* amorphous SiO2 with 4.1 OH per nm², etch step (*O)2SiF2 + HCl(g) + NH3(g) → (*O)SiClF2 + *OH + NH3(g) (HCl breaking the Si-O back bond, with NH3 as the proton's relay; once the site has reacted with 1 HF), at the Si that starts bonded to F at 1.57, F at 1.58, O at 1.60 and O at 1.61 Å, whose 1.61 Å bond breaks, 1.45 nm² cell: r2SCAN+rVV10 (remark: one patch of a glass that a learned potential made; one site of one small amorphous model; the surface is metastable, as it has a lower form) outward surface dipole change per cell from before to after the step, with any gas-phase product removed -0.08 e Å
* Si(110), with one H on each top Si atom, etch step (*Si)(*SiH)SiCl2 + Cl2(g) → (*SiH)SiCl3 + *SiCl (Cl2 breaking the Si-Si back bond; once the site has reacted with 1 HCl), 1.25 nm² cell: r2SCAN+rVV10 change Δp in the outward component of the cell's electric dipole moment from the starting surface to the activated complex -0.06 e Å, change in outward dipole moment per cell from the initial surface to the adsorbed products -0.14 e Å
* H-Ge(111) surface with each top Ge atom singly terminated, etch step F2(g) → F (on the site's neighbour Ge and a further Ge) + F (on the site's own Ge), with the surface's Ge-Ge parted (the first reaction of F2 near the Ge-Ge back bond of (*Ge)3GeF), 1.25 nm² cell: r2SCAN+rVV10 change in outward dipole moment per cell from the initial surface to the adsorbed products -0.19 e Å